Calculated properties

Compound  Space group  Method  Result
orthorhombic MnSbO4  Cmmm  r2SCAN+U  O a-axis RMS displacement at 298 K 0.078 Å; rms vibrational amplitude of O in the b direction at 298 K 0.086 Å; r.m.s. amplitude of thermal vibration of O along the c-axis at T = 298 K 0.063 Å
orthorhombic LuMnO3  -  r2SCAN+U  O a-axis RMS displacement at 298 K 0.077 Å; rms vibrational amplitude of O in the b direction at 298 K 0.078 Å; r.m.s. amplitude of thermal vibration of O along the c-axis at T = 298 K 0.074 Å
orthorhombic Sr2GdO4  Pbam  DFT (r2SCAN)  Sr a-axis RMS displacement at 298 K 0.074 Å; rms vibrational amplitude of Sr in the b direction at 298 K 0.091 Å; r.m.s. amplitude of thermal vibration of Sr along the c-axis at T = 298 K 0.078 Å; Gd a-axis RMS displacement at 298 K 0.072 Å; rms vibrational amplitude of Gd in the b direction at 298 K 0.072 Å; r.m.s. amplitude of thermal vibration of Gd along the c-axis at T = 298 K 0.065 Å
monoclinic ZnMnTi(PO4)3  Cc  r2SCAN+U  O a-axis RMS displacement at 298 K 0.106 Å; rms vibrational amplitude of O in the b direction at 298 K 0.103 Å; r.m.s. amplitude of thermal vibration of O along the c-axis at T = 298 K 0.105 Å
RbZn(HSeO3)2Cl  P2/c  DFT (r2SCAN)  H a-axis RMS displacement at 298 K 0.176 Å; rms vibrational amplitude of H in the b direction at 298 K 0.190 Å; r.m.s. amplitude of thermal vibration of H along the c-axis at T = 298 K 0.188 Å; Se a-axis RMS displacement at 298 K 0.135 Å; rms vibrational amplitude of Se in the b direction at 298 K 0.136 Å; r.m.s. amplitude of thermal vibration of Se along the c-axis at T = 298 K 0.101 Å
trigonal Sr3Mn2TiO9  P-3m1  r2SCAN+U  r.m.s. amplitude of thermal vibration of O along the c-axis at T = 298 K 0.081 Å; u_rms of O perpendicular to c at 298 K 0.081 Å
monoclinic MnFeF5  C2/c  r2SCAN+U  F a-axis RMS displacement at 298 K 0.143 Å; rms vibrational amplitude of F in the b direction at 298 K 0.140 Å; r.m.s. amplitude of thermal vibration of F along the c-axis at T = 298 K 0.162 Å
monoclinic Sr2Zn2As3  C2/m  DFT (r2SCAN)  Sr a-axis RMS displacement at 298 K 0.100 Å; rms vibrational amplitude of Sr in the b direction at 298 K 0.095 Å; r.m.s. amplitude of thermal vibration of Sr along the c-axis at T = 298 K 0.091 Å; Zn a-axis RMS displacement at 298 K 0.110 Å; rms vibrational amplitude of Zn in the b direction at 298 K 0.104 Å; r.m.s. amplitude of thermal vibration of Zn along the c-axis at T = 298 K 0.107 Å
rhombohedral LuCuO2  R-3m  DFT (r2SCAN)  r.m.s. amplitude of thermal vibration of Lu along the c-axis at T = 298 K 0.106 Å; u_rms of Lu perpendicular to c at 298 K 0.065 Å; r.m.s. amplitude of thermal vibration of Cu along the c-axis at T = 298 K 0.072 Å; u_rms of Cu perpendicular to c at 298 K 0.134 Å; r.m.s. amplitude of thermal vibration of O along the c-axis at T = 298 K 0.076 Å; u_rms of O perpendicular to c at 298 K 0.086 Å
HfCoP  Pnma  DFT (r2SCAN)  Hf a-axis RMS displacement at 298 K 0.052 Å; rms vibrational amplitude of Hf in the b direction at 298 K 0.057 Å; r.m.s. amplitude of thermal vibration of Hf along the c-axis at T = 298 K 0.052 Å; Co a-axis RMS displacement at 298 K 0.062 Å; rms vibrational amplitude of Co in the b direction at 298 K 0.060 Å; r.m.s. amplitude of thermal vibration of Co along the c-axis at T = 298 K 0.063 Å
Sc5As4Te  Immm  DFT (r2SCAN)  Sc a-axis RMS displacement at 298 K 0.083 Å; rms vibrational amplitude of Sc in the b direction at 298 K 0.086 Å; r.m.s. amplitude of thermal vibration of Sc along the c-axis at T = 298 K 0.083 Å; As a-axis RMS displacement at 298 K 0.073 Å; rms vibrational amplitude of As in the b direction at 298 K 0.077 Å; r.m.s. amplitude of thermal vibration of As along the c-axis at T = 298 K 0.074 Å
orthorhombic Li3CrO4  P212121  r2SCAN+U  O a-axis RMS displacement at 298 K 0.105 Å; rms vibrational amplitude of O in the b direction at 298 K 0.096 Å; r.m.s. amplitude of thermal vibration of O along the c-axis at T = 298 K 0.097 Å
triclinic Rb2Li2SiO4  P-1  DFT (r2SCAN)  Si a-axis RMS displacement at 298 K 0.080 Å; rms vibrational amplitude of Si in the b direction at 298 K 0.084 Å; r.m.s. amplitude of thermal vibration of Si along the c-axis at T = 298 K 0.092 Å; O a-axis RMS displacement at 298 K 0.103 Å; rms vibrational amplitude of O in the b direction at 298 K 0.111 Å; r.m.s. amplitude of thermal vibration of O along the c-axis at T = 298 K 0.113 Å
triclinic La2SiO4(CO3)  P-1  DFT (r2SCAN)  C a-axis RMS displacement at 298 K 0.081 Å; rms vibrational amplitude of C in the b direction at 298 K 0.076 Å; r.m.s. amplitude of thermal vibration of C along the c-axis at T = 298 K 0.083 Å; O a-axis RMS displacement at 298 K 0.095 Å; rms vibrational amplitude of O in the b direction at 298 K 0.096 Å; r.m.s. amplitude of thermal vibration of O along the c-axis at T = 298 K 0.101 Å
monoclinic SrInF5  C2/c  DFT (r2SCAN)  F a-axis RMS displacement at 298 K 0.098 Å; rms vibrational amplitude of F in the b direction at 298 K 0.101 Å; r.m.s. amplitude of thermal vibration of F along the c-axis at T = 298 K 0.107 Å
kesterite-type Cu2ZnGeS4  -  DFT (r2SCAN)  r.m.s. amplitude of thermal vibration of Cu along the c-axis at T = 298 K 0.117 Å; u_rms of Cu perpendicular to c at 298 K 0.117 Å; r.m.s. amplitude of thermal vibration of Zn along the c-axis at T = 298 K 0.102 Å; u_rms of Zn perpendicular to c at 298 K 0.104 Å; r.m.s. amplitude of thermal vibration of Ge along the c-axis at T = 298 K 0.082 Å; u_rms of Ge perpendicular to c at 298 K 0.083 Å
Sc8Te  P-62m  DFT (r2SCAN)  r.m.s. amplitude of thermal vibration of Sc along the c-axis at T = 298 K 0.101 Å; u_rms of Sc perpendicular to c at 298 K 0.089 Å; r.m.s. amplitude of thermal vibration of Te along the c-axis at T = 298 K 0.074 Å; u_rms of Te perpendicular to c at 298 K 0.093 Å
tetragonal PrFeGe3  I4mm  DFT (r2SCAN)  r.m.s. amplitude of thermal vibration of Pr along the c-axis at T = 298 K 0.084 Å; u_rms of Pr perpendicular to c at 298 K 0.085 Å; r.m.s. amplitude of thermal vibration of Fe along the c-axis at T = 298 K 0.073 Å; u_rms of Fe perpendicular to c at 298 K 0.070 Å; r.m.s. amplitude of thermal vibration of Ge along the c-axis at T = 298 K 0.085 Å; u_rms of Ge perpendicular to c at 298 K 0.093 Å
SrMnAsF  P4/nmm  DFT (r2SCAN)  r.m.s. amplitude of thermal vibration of Sr along the c-axis at T = 298 K 0.095 Å; u_rms of Sr perpendicular to c at 298 K 0.090 Å; r.m.s. amplitude of thermal vibration of Mn along the c-axis at T = 298 K 0.099 Å; u_rms of Mn perpendicular to c at 298 K 0.086 Å; r.m.s. amplitude of thermal vibration of As along the c-axis at T = 298 K 0.090 Å; u_rms of As perpendicular to c at 298 K 0.087 Å
tetragonal LiBO2  I-42d  DFT (r2SCAN)  r.m.s. amplitude of thermal vibration of Li along the c-axis at T = 298 K 0.120 Å; u_rms of Li perpendicular to c at 298 K 0.087 Å; r.m.s. amplitude of thermal vibration of B along the c-axis at T = 298 K 0.060 Å; u_rms of B perpendicular to c at 298 K 0.059 Å; r.m.s. amplitude of thermal vibration of O along the c-axis at T = 298 K 0.068 Å; u_rms of O perpendicular to c at 298 K 0.061 Å
γ-Nb4N3  I4/mmm  DFT (r2SCAN)  r.m.s. amplitude of thermal vibration of Nb along the c-axis at T = 298 K 0.063 Å; u_rms of Nb perpendicular to c at 298 K 0.058 Å; r.m.s. amplitude of thermal vibration of N along the c-axis at T = 298 K 0.067 Å; u_rms of N perpendicular to c at 298 K 0.062 Å
monoclinic CaAl4O7  C2/c  DFT (r2SCAN)  O a-axis RMS displacement at 298 K 0.090 Å; rms vibrational amplitude of O in the b direction at 298 K 0.085 Å; r.m.s. amplitude of thermal vibration of O along the c-axis at T = 298 K 0.085 Å
monoclinic Li2In2SiS6  Cc  DFT (r2SCAN)  Li a-axis RMS displacement at 298 K 0.169 Å; rms vibrational amplitude of Li in the b direction at 298 K 0.177 Å; r.m.s. amplitude of thermal vibration of Li along the c-axis at T = 298 K 0.168 Å; In a-axis RMS displacement at 298 K 0.110 Å; rms vibrational amplitude of In in the b direction at 298 K 0.130 Å; r.m.s. amplitude of thermal vibration of In along the c-axis at T = 298 K 0.106 Å
chalcopyrite ZnSiP2  -  DFT (r2SCAN)  r.m.s. amplitude of thermal vibration of Zn along the c-axis at T = 298 K 0.093 Å; u_rms of Zn perpendicular to c at 298 K 0.090 Å; r.m.s. amplitude of thermal vibration of Si along the c-axis at T = 298 K 0.074 Å; u_rms of Si perpendicular to c at 298 K 0.076 Å; r.m.s. amplitude of thermal vibration of P along the c-axis at T = 298 K 0.077 Å; u_rms of P perpendicular to c at 298 K 0.076 Å
monoclinic C4H14Al2N2O10P2  P21/c  r2SCAN+rVV10  P a-axis RMS displacement at 298 K 0.093 Å; rms vibrational amplitude of P in the b direction at 298 K 0.079 Å; r.m.s. amplitude of thermal vibration of P along the c-axis at T = 298 K 0.079 Å; O a-axis RMS displacement at 298 K 0.124 Å; rms vibrational amplitude of O in the b direction at 298 K 0.101 Å; r.m.s. amplitude of thermal vibration of O along the c-axis at T = 298 K 0.105 Å
monoclinic Sn2OF5  C2/m  DFT (r2SCAN)  F a-axis RMS displacement at 298 K 0.128 Å; rms vibrational amplitude of F in the b direction at 298 K 0.145 Å; r.m.s. amplitude of thermal vibration of F along the c-axis at T = 298 K 0.133 Å
Ca2TaMoO6  P21/c  r2SCAN+U  Mo a-axis RMS displacement at 298 K 0.053 Å; rms vibrational amplitude of Mo in the b direction at 298 K 0.052 Å; r.m.s. amplitude of thermal vibration of Mo along the c-axis at T = 298 K 0.053 Å; O a-axis RMS displacement at 298 K 0.079 Å; rms vibrational amplitude of O in the b direction at 298 K 0.079 Å; r.m.s. amplitude of thermal vibration of O along the c-axis at T = 298 K 0.082 Å
orthorhombic MgGeN2  Pna21  DFT (r2SCAN)  N a-axis RMS displacement at 298 K 0.066 Å; rms vibrational amplitude of N in the b direction at 298 K 0.064 Å; r.m.s. amplitude of thermal vibration of N along the c-axis at T = 298 K 0.067 Å
monoclinic NiP2O6  C2/c  r2SCAN+U  O a-axis RMS displacement at 298 K 0.082 Å; rms vibrational amplitude of O in the b direction at 298 K 0.096 Å; r.m.s. amplitude of thermal vibration of O along the c-axis at T = 298 K 0.085 Å
orthorhombic SrI2  Pnma  r2SCAN+rVV10  Sr a-axis RMS displacement at 298 K 0.144 Å; rms vibrational amplitude of Sr in the b direction at 298 K 0.139 Å; r.m.s. amplitude of thermal vibration of Sr along the c-axis at T = 298 K 0.140 Å; I a-axis RMS displacement at 298 K 0.139 Å; rms vibrational amplitude of I in the b direction at 298 K 0.154 Å; r.m.s. amplitude of thermal vibration of I along the c-axis at T = 298 K 0.137 Å
orthorhombic Ba2MgBiSb  Cmc21  r2SCAN+rVV10  Bi a-axis RMS displacement at 298 K 0.101 Å; rms vibrational amplitude of Bi in the b direction at 298 K 0.112 Å; r.m.s. amplitude of thermal vibration of Bi along the c-axis at T = 298 K 0.150 Å; Sb a-axis RMS displacement at 298 K 0.099 Å; rms vibrational amplitude of Sb in the b direction at 298 K 0.115 Å; r.m.s. amplitude of thermal vibration of Sb along the c-axis at T = 298 K 0.106 Å
Y4Al2O9  P21/c  DFT (r2SCAN)  O a-axis RMS displacement at 298 K 0.079 Å; rms vibrational amplitude of O in the b direction at 298 K 0.080 Å; r.m.s. amplitude of thermal vibration of O along the c-axis at T = 298 K 0.086 Å